First-principles data

PBE gives an atomically thin sheet of Si6As5P an enthalpy of mixing from the two-dimensional end members SiP and SiAs of the same structure type of 2.552 meV atom⁻¹.